DFT results

A silicon atom occupying a hafnium lattice site next to an oxygen interstitial in HZO [Pc] (ferroelectric orthorhombic phase with alternating (001) planes of Hf and Zr, q = -1, S = 1/2, near-C1 symmetry) was studied in HSE (remark: this charge is never the stable one), where its sum of Hf atomic spin populations equals 0.00 electrons, its sum of O atomic spin populations equals 1.03 electrons, its sum of Si atomic spin populations equals 0.00 electrons and its sum of Zr atomic spin populations equals -0.03 electrons.
Within r2SCAN on HSE06 geometries, a silicon atom occupying a hafnium lattice site next to a titanium atom occupying a hafnium lattice site in baddeleyite-type hafnium dioxide (charge state -1, total spin 1/2, approximate point group C1) is found to have a sum of Hf atomic spin populations of 0.03 electrons, a sum of O atomic spin populations of 0.08 electrons, a sum of Si atomic spin populations of 0.00 electrons and a sum of Ti atomic spin populations of 0.88 electrons.